Calculated properties

| crystal | system | method | remark | segregation energy from the same sort of site in bulk NiAl (negative if bound) at the most stable site [eV] |
|---|---|---|---|---|
| CsCl-type NiAl Σ3 (111)[1-10] symmetric tilt boundary with Mg replacing Al | solute concentration per unit boundary area: 1.76 nm⁻² | RPBE | not checked against measurements | -0.31 |